compound, symmetry, theory, total magnetic moment per atom [Bohr magnetons per atom]
rhombohedral Cs3Mn2GeCl9, "R3m, #160", r2SCAN+rVV10, 0.00
hexagonal Ba2Ga2I, "P63/mmc, #194", r2SCAN+rVV10, 0.00
trigonal Ca2ThSn2As4, "P-3m1, #164", r2SCAN+rVV10, 0.00
orthorhombic Na2LiAgTe2, "Pmc21, #26", r2SCAN+rVV10, 0.00
orthorhombic CsNaTiSe3, "Cmcm, #63", r2SCAN+rVV10, 0.00
trigonal LiCoSeS, "P3m1, #156", r²SCAN, 0.00
orthorhombic K2SnTe3, "Cmc21, #36", r2SCAN+rVV10, 0.00
IrGeP, P213, r²SCAN, 0.00
tetragonal Ga3(AsO4)(PO4)2, "I-4, #82", r²SCAN, 0.00
trigonal SrMg2Bi2, "P-3m1, #164", r2SCAN+rVV10, 0.00
LiBeAlF6, P1, r²SCAN, 0.00
α-TeO2, -, r2SCAN+D4, 0.00
monoclinic Cs2CaHfO4, "P21/m, #11", r²SCAN, 0.00
S3BrCl, Pc, r2SCAN+rVV10, 0.00
tetragonal Hf2Ta4Pd, "I4/mmm, #139", r²SCAN, 0.00
orthorhombic YB2C, "Pmma, #51", r²SCAN, 0.00